- aqueous species Ga(C10H8N2)(H2O)4³⁺, octahedral, singlet, ligand bound by 2 ring N; ligand, in any protonation state: 2,2′-bipyridine: B3LYP-D4/C-PCM with no outer waters O-H bond length of the most positive H 0.974 Å, zero-point energy 691.9 kJ/mol, coordination number of Ga 6
- the intermediate in the aqueous cleavage of the Si-O bond of Si(CH3)2(OH)-OSi(OH)3 (a cluster model of a low-k organosilicate) by F⁻ with NH4⁺, 3 further explicit waters, etchant at 1 mol/L, its parts already together, associative path; at this point: adduct: B3LYP-D4/C-PCM Si-O distance (bond to the leaving group) 1.856 Å, Si-F distance (new bond) 1.792 Å, angle between the new bond and the bond to the leaving group 172 degrees
- dangling bond on an N atom bonded to three Al, near the Al2O3–Al0.25Ga0.75N(0001) interface, 1.1 Å into the Al0.25Ga0.75N from interface 2, the N face, (000-1), of Al0.25Ga0.75N against Al2O3, total charge 0, reaction: N• + H2 → N-H + H: HSE06 (remark: one path at one site in one model; not checked against measurements) reaction energy from separated reactants to separated products -0.29 eV
- rutile TiO2 (space group P42/mnm), Mo on Ti's site, charge 0, spin 1, about C2h symmetry, nucleus: O with 2 Ti at 1.89 to 1.95 Å and 1 Mo at 2.05 Å, 2.05 Å from the atom with the most spin, mean of 2 alike: r2SCAN on HSE06 geometries (remark: in a test radical the isotropic part was over 25% off the all-electron value) isotropic ¹⁷O hyperfine coupling a -1.36 MHz, axial ¹⁷O hyperfine coupling b (A∥ = a + 2b) 1.75 MHz
- cubic Y2O3 (space group Ia-3), Ge on Y's site next to Hf on Y's site, charge -1, spin 1/2, on the Y site with 6 O at a mean 2.28 Å and the Y site with 6 O at a mean 2.28 Å, about C1 symmetry, nucleus: O with 3 Y at 2.14 to 2.21 Å, 3.39 Å from the atom with the most spin: PBEsol on HSE06 geometries (remark: the sign means little, as η is near 1) quadrupole coupling eQVzz/h of ¹⁷O 1.31 MHz
- the reaction HCHO* → CH2* + O* on Ru(0001) precovered with 2.9 tmm per nm², 1.02 nm² cell, tmm: trimethylenemethane: harmonic transition-state theory on rev-vdW-DF2 (remark: this method missed its lab check on clean surfaces' barriers; any barrier to entering the layer is left out) log10 of the reaction probability per collision from the gas (300 °C, if the layer doesn't block it) -4.2
- 6-layer stack of BN in Ab Bc Ca Ab Ca Bc stacking, stacking listed bottom to top, anions in uppercase: rev-vdW-DF2 (remark: not checked against measurements) mean electrostatic potential at layer 2's atoms minus layer 1's (from the bottom) 163.0 mV, mean electrostatic potential at layer 3's atoms minus layer 2's (from the bottom) 143.3 mV, mean electrostatic potential at layer 4's atoms minus layer 3's (from the bottom) 136.0 mV, mean electrostatic potential at layer 5's atoms minus layer 4's (from the bottom) -137.3 mV, mean electrostatic potential at layer 6's atoms minus layer 5's (from the bottom) -163.1 mV
- hydroxylated (0001) surface of wurtzite ZnO with 5.6 bridging OH groups per nm², surface O atom (bonded to H and 2 Zn; accepting an H bond from O; 0.3 Å above the adsorbate-free surface's top heavy atom) beside reacted HCl (split into Cl (on Zn) and H (on O)), adsorbed at a surface density of 0.92 × 10¹⁴ per cm²: PBEsol ΔSCF on r2SCAN+rVV10 geometries (remark: its lab check passed, but had no case like this; the slab has an unscreened polarization field; the slab's own field lowers the top's lines by roughly 0.2 eV against the substrate's; other products may be lower) core-level O 1s binding energy (from the vacuum level of the adsorbate-free surface, calibrated to one measured line) 534.79 eV, core-level O 1s binding-energy shift (relative to the substrate's own line) 1.27 eV
- Fe substituting for Mo next to O substituting for S in free-standing single-layer 2H-MoS2: HSE06 most stable charge with Fermi level in mid gap 0.00 e, highest stable charge 1 e, lowest stable charge -1 e
- Co (space group P63/mmc), in shear on (0001) along [2-1-10], other stresses relaxed: PBEsol (remark: past the first instability in PBEsol) stiffness of the softest long-wavelength acoustic wave (at 12.2% shear strain) -87.0 GPa, stiffness of the softest long-wavelength acoustic wave (at 14% shear strain) -275.0 GPa
- SiO2 on Si(111), Si dangling bond (backed by three Si, a centre of the Pb family) (charge -1; 0.7 Å into the Si from the interface; nearest its centre are Si at 0.0 Å, Si at 2.3 Å and Si at 2.3 Å) in a stack: PBEsol on HSE06 geometries (remark: atoms' shifts narrowly missed their lab check; one small model of the interface) initial-state Si 2p binding-energy shift caused by the defect (one atom 0.0 Å from the defect's centre) -0.98 eV, initial-state Si 2p binding-energy shift caused by the defect (mean over 2 atoms 2.3 Å from the defect's centre) -0.47 eV, initial-state Si 2p binding-energy shift caused by the defect (one atom 2.4 Å from the defect's centre) -0.49 eV, initial-state O 1s binding-energy shift caused by the defect (one atom 3.2 Å from the defect's centre) -0.38 eV, initial-state O 1s binding-energy shift caused by the defect (one atom 3.5 Å from the defect's centre) -0.39 eV, initial-state Si 2p binding-energy shift caused by the defect (one atom 3.6 Å from the defect's centre) -0.35 eV
- bare tetragonal SrTiO3(001), TiO2-ended, ordered monolayer of the sulfonic acid C4H10O3S (R-SO3H → RSO3* + H*, R = butyl, H* on a surface anion), molecular coverage 2.2 nm⁻², 2 per periodic cell: rev-vdW-DF2 number of gauche bonds in the tails 0 per cell, mean number of bonds to the surface 2 per molecule, mean bond length from the molecule's O to the surface's Ti 2.07 Å
- V_O near the a-ZrO2/a-SiO2 interface, 5.7 Å into the amorphous ZrO2 from interface 2, site bonded to 3 Zr, E_F at the VBM of amorphous ZrO2, vs. O2 molecules: HSE06 (remark: one site in one model; a lower structure may be missing; not checked against measurements) formation energy (charge +2) -0.64 eV
- bare W(110), C atom (in C12H30MoN4; bonded to 3 H and C; one of 6 alike) of reacted Mo(NtBu)2(NMe2)2 (split into C10H24MoN3 (on W) and C2H6N (on W)), coverage 0.67 per nm²: r2SCAN ΔSCF on r2SCAN+rVV10 geometries (remark: not checked against measurements; other products may be lower) core-level C 1s binding-energy shift (relative to C bonded to 3 H and C in gaseous Mo(NtBu)2(NMe2)2, after adding the adsorbate-free surface's work function) -0.64 eV, initial-state part of the C 1s shift (relative to C bonded to 3 H and C in gaseous Mo(NtBu)2(NMe2)2, after adding the adsorbate-free surface's work function) 1.56 eV, final-state (screening) part of the C 1s shift (relative to C bonded to 3 H and C in gaseous Mo(NtBu)2(NMe2)2, after adding the adsorbate-free surface's work function) -2.20 eV
- MoCl5* → MoCl4* + Cl* step on Si-terminated t-MoSi2(112) at a N(CH3)2 precoverage of 3.2 nm⁻², cell cross-section 1.24 nm^2: harmonic transition-state theory on RPBE//rev-vdW-DF2 (remark: may be too fast, as any rise to the separated fragments isn't counted; the reactant is unbound in this method, so this means little) log10 of the forward rate constant in s⁻¹ (200 °C) 8.5, log10 of the forward rate constant in s⁻¹ (300 °C) 9.3, log10 of the forward rate constant in s⁻¹ (400 °C) 9.8
- ZrO2/SiO2 on a (001)-oriented silicon substrate, Si atom (bonded to 2 O at 1.63 to 1.64 Å and 2 Si at 2.32 to 2.37 Å; 4.4 Å from the defect's centre; 0.5 Å into the Si from the Si/SiO2 interface at the channel's upper face) at interstitial H (charge +1; 1.0 Å into the amorphous SiO2 from the Si/SiO2 interface at the channel's upper face) in a stack: r2SCAN ΔSCF on HSE06 geometries (remark: atoms' shifts narrowly missed their lab check; one small model of the interface; the frozen core made Si's shifts 12% too large in test molecules) core-level Si 2p binding-energy shift (relative to the same atom without the defect) 0.26 eV
- reactant complex of the gas-phase oxidative addition Cu(hfac) + NH3 → CuH(hfac)(NH2), singlet; hfac: hexafluoroacetylacetonate: ωB97M-V//ωB97X-D3(BJ) (remark: not checked against measurements) enthalpy at 298 K relative to the separated reactants -127.4 kJ/mol
- NiSi (space group Pnma), N-O pair (N off-centre on a vacant Ni site and O off-centre on a vacant Ni site), MnP type structure, 96-site supercell: PBEsol on rescaled r2SCAN geometries (remark: not checked against measurements; may include binding to the vacancies beside the guests; the two sharing one site, which wasn't tried, may be lower; the interaction reaches far, so further shells and periodic images may matter) binding energy (of the most stable configuration found, positive if they attract) 1.618 eV
- hydroxyl-terminated α-Al2O3(0001) at a bridging OH coverage of 15.3 nm⁻², O atom (in a molecule with no bond to the surface; bonded to H and C; donating an H bond to O) of intact adsorbed tBuCOOH, adsorbed at a surface density of 0.73 × 10¹⁴ per cm²: HSE06 ΔSCF on r2SCAN+rVV10 geometries core-level O 1s binding energy (from the vacuum level of the adsorbate-free surface, calibrated to one measured line) 537.35 eV, core-level O 1s binding-energy shift (relative to the substrate's own line) 3.19 eV
- Cu replacing Ga near the interface of an amorphous Al2O3 layer on amorphous InGaZnO4, 0.5 Å from interface 2 in a-InGaZnO4, coordinated by 5 O: HISS (remark: one site in one model) effective correlation energy U (charge -1) 2.12 eV
- fluorinated monoclinic HfO2(-111) surface with 18.3 F atoms per nm², recoil ejection of F from the surface, single trajectory, topmost F bonded to 1 surface Hf atom and given 7.656 eV of kinetic energy along the outward normal, 1.31 nm² supercell, T = 0 K: r2SCAN molecular dynamics greatest force pulling the F back 4.03 eV/Å, rise of the F at the greatest force 0.62 Å, angle of its flight from the normal (as the F comes clear) 13 degrees, kinetic energy of its lateral motion (as the F comes clear) 0.06 eV, kinetic energy of the slab (as the F comes clear) 0.14 eV, largest displacement in the slab (as the F comes clear) 0.24 Å
- aqueous SiF3-OSiH3 + H3PO4 reaction (Si–O cleavage, SiO2 cluster model), 2 additional explicit water molecules, 1 M etchant, associative mechanism: ωB97M-V/C-PCM//B3LYP-D4 (remark: this method missed its lab check) Gibbs energy of the reactant complex relative to the separated reactants (25 °C) 29.2 kJ/mol, Gibbs energy of the first intermediate relative to the separated reactants (adduct, 25 °C) 14.4 kJ/mol, Gibbs energy of the second transition state relative to the separated reactants (Si-O forms, 25 °C) 41.5 kJ/mol, Gibbs energy of the second intermediate relative to the separated reactants (adduct, 25 °C) 23.2 kJ/mol, Gibbs energy of the third intermediate relative to the separated reactants (adduct, 25 °C) 26.2 kJ/mol, Gibbs energy of the fourth transition state relative to the separated reactants (H transfer, 25 °C) 44.0 kJ/mol
- amorphous In-Ga-Zn oxide (In:Ga:Zn = 1:1:2), O atom (neighbours Ga at 1.86 Å (which has 4 O), Zn at 1.91 Å (4 O), In at 2.03 Å (5 O); 2.88 Å from the defect) at an O vacancy holding one H (charge -1; as H on metal; the missing O was bonded to 1 In, 1 Ga and 2 Zn; nearest metals In at 1.6 Å, Ga at 1.6 Å, Zn at 2.5 Å, Ga at 2.9 Å and Zn at 2.9 Å): LAK ΔSCF on r2SCAN geometries (remark: not checked against measurements; a learned potential made the glass; metals trap two of the electrons, and in HSE06 such forms are almost never as stable as charge +1; without the cell's charged background, about 0.2 eV higher per unit of positive charge) core-level O 1s binding-energy shift (relative to its element's mean in the defect-free film) -0.26 eV
- amorphous Ga-Zn oxide (Ga:Zn = 1:2), O atom (bonded to 3 Ga and 1 Zn; 3.72 Å from the defect) at interstitial H (charge +1; as a hydroxyl; nearest metals Ga at 2.4 Å, Zn at 2.4 Å, Zn at 2.5 Å, Zn at 2.9 Å and Zn at 3.0 Å): r2SCAN (remark: such values missed their lab check; a learned potential made the glass; includes a lasting rearrangement of the glass; the sign means little, as η is near 1) quadrupole coupling C_Q of ¹⁷O -3.17 MHz, field-gradient asymmetry η 0.96
- reaction Ti(N(CH3)2)3(Cp)* → Ti(cyclo[CCHCHCHCH])(N(CH3)2)3* + H* on Si-terminated C54-TiSi2(111) precovered with 8.8 Cl per nm², cell cross-section 1.82 nm^2: RPBE//rev-vdW-DF2 (remark: the surface itself rearranges; counts from the reactant's rearranged layer; the top may be too high, as its layer is in a higher form than the reactant's; may include a further rebuilding of the surface) energy of the transition state relative to the gas-phase reactant 3.84 eV
- Si, Au_Si–Mn_i pair, minimum-energy configuration at every charge state: HSE06 transition level above valence band (0/-1) 0.82 eV, pressure coefficient of the transition level's height above the valence band (0/-1) 3 meV/GPa, pressure coefficient of the transition level's depth below the conduction band (0/-1) -21 meV/GPa
- yttrium aluminum garnet (Y3Al5O12), Be_Al, substitutional on Wyckoff letter d (multiplicity 24), surrounded by 4 oxygen atoms averaging 1.77 Å away: DD-RSH-CAM (remark: the carriers may be the host's own; a charge may not be stable; the host's gap may be too wide; this method missed its lab check) transition level above valence band (+3/+2) 1.72 eV, transition level below conduction band (+3/+2) 6.36 eV, transition level above valence band (+2/0) 2.33 eV, transition level below conduction band (+2/0) 5.75 eV
- missing O atom near the interface of SiO2 on a relaxed Si0.25Ge0.75(001) substrate, 0.1 Å into the Si0.25Ge0.75 from interface 1, total charge 0, reaction: Si-Si + HF → Si-F + H-Si: RPBE + transition-state theory with a kT/h prefactor (remark: one path at one site in one model; an end point may not be fully relaxed; the path dips below its end; not checked against measurements) log10 of the zero-point-corrected reverse rate per second (at 125 °C) -3.4, log10 of the zero-point-corrected reverse rate per second (at 400 °C) 3.5
- WH2Br3 + BH3 → WH3Br2 + BH2Br (gas-phase ligand exchange): collision-limit rate theory on CCSD(T)//ωB97X-D3(BJ) (remark: not checked against measurements; no saddle was found, and the real rate may be far lower; strong spin-orbit coupling is left out) log10 of an upper bound on the rate constant in cm³ molecule⁻¹ s⁻¹ (100 °C, high-pressure limit) -13.0, log10 of an upper bound on the rate constant in cm³ molecule⁻¹ s⁻¹ (200 °C, high-pressure limit) -12.0, log10 of an upper bound on the rate constant in cm³ molecule⁻¹ s⁻¹ (300 °C, high-pressure limit) -11.3, log10 of an upper bound on the rate constant in cm³ molecule⁻¹ s⁻¹ (400 °C, high-pressure limit) -10.9
- gas-phase DEA channel W(CO)3(PH3) + e⁻ → W(CO)3⁻ + PH3: CCSD(T)//ωB97X-D3(BJ) (remark: not checked against measurements) thermochemical threshold energy at 0 K -0.36 eV
- the reaction Al(C2H5)2(Cp)* → Al(C2H5)2* + (Cp)* on Al-terminated Ni2Al3(10-11): harmonic transition-state theory on rev-vdW-DF2 (remark: this method missed its lab check on barriers; the barrier may be too low, as DFT didn't follow the whole path) log10 of the backward rate constant in s⁻¹ (300 °C, per site at unit coverages) 5.5, log10 of the reaction probability per collision from the gas (300 °C) 0.0
- anatase TiO2 co-doped with 2 La and 1 W on Ti sites per 16 formula units, minimum-energy configuration among those examined, symmetry P1, at zero applied stress, ideal anatase axes ordered a ≤ b: r2SCAN+rVV10 (remark: not checked against measurements; the cell is polar, so this may be a frozen ferroelectric's response; includes local shifts around the defects) ionic polarization from formal charges 4.7 μC/cm²